DFT results

the gas-phase dissociative ionization e⁻ + AuMe(CNMe) → AuMe + CNMe⁺ + 2 e⁻ (CNMe: methyl isocyanide) was studied in B2GP-PLYP-D3(BJ)//ωB97X-D3(BJ) (remark: not checked against measurements), where its thermochemical reaction threshold ΔE(0 K) equals 13.15 eV. Within ωB97M-V//ωB97X-D3(BJ), the gas-phase dissociative electron attachment e⁻ + nPrNH2 → C2H5⁻ + CH2NH2 (parent molecule: propylamine) (remark: not checked against measurements) is found to have a thermochemical reaction threshold ΔE(0 K) of 3.64 eV. Within r2SCAN-D4//ωB97X-D3(BJ), the gas-phase ion-pair formation e⁻ + IrCp(CO)(OH2) → IrCp(CO)⁻ + H2O⁺ + e⁻ (remark: not checked against measurements) is found to have a thermochemical reaction threshold ΔE(0 K) of 11.51 eV. Within PBE0-D3(BJ)//ωB97X-D3(BJ), the gas-phase ion-pair formation e⁻ + Hdmap → (CH3)2NCH2C(CH3)OH⁺ (rearranged) + H⁻ + e⁻ (parent molecule: 1-dimethylamino-2-propanol) (remark: not checked against measurements) is found to have a thermochemical reaction threshold ΔE(0 K) of 8.08 eV. the ReO2F⁺ + F + 2e⁻ channel in electron ionization of gaseous ReO2F2 was studied in B2GP-PLYP-D3(BJ)//ωB97X-D3(BJ) (remark: not checked against measurements), where its thermochemical reaction threshold ΔE(0 K) equals 14.35 eV. the gas-phase dissociative ionization e⁻ + IrCp(CO)(OH2) → IrCp(OH2) + CO⁺ + 2 e⁻ was studied in ωB97M-V//ωB97X-D3(BJ) (remark: not checked against measurements; a ground state's spin is unsure), where its thermochemical reaction threshold ΔE(0 K) equals 16.91 eV. the gas-phase dissociative ionization e⁻ + C3F3 → CF2⁺ + C2F + 2 e⁻ (parent molecule: trifluoropropargyl radical) was studied in B2GP-PLYP-D3(BJ)//ωB97X-D3(BJ) (remark: not checked against measurements), where its thermochemical reaction threshold ΔE(0 K) equals 15.35 eV. the gas-phase dissociative ionization e⁻ + MoO2Cl(OtBu) → MoO2Cl + OtBu⁺ (rearranged) + 2 e⁻ was studied in B2GP-PLYP-D3(BJ)//ωB97X-D3(BJ) (remark: not checked against measurements), where its thermochemical reaction threshold ΔE(0 K) equals 10.43 eV.